{"compound": "EuHfP2", "space_group": "#166", "system": "pressure: 1.5 GPa", "method": "PBEsol", "mean carrier speed at the Fermi energy [10⁵ m/s]": 2.064, "largest on-site spin moment [μ_B]": 6.479}